Calculated properties

ωB97X-D3(BJ) run on the product complex of the gas-phase oxygen transfer Rh(MeCp) + N2O → RhO(MeCp) + N2, triplet finished: interatomic distance R(N-O) for the bond cleaved during the reaction = 3.65 Å, Mayer bond order of the N–O bond broken in the reaction = 0.00, Rh–O separation for the bond created by the reaction = 1.79 Å, MBO of the Rh–O bond that forms in the reaction = 1.30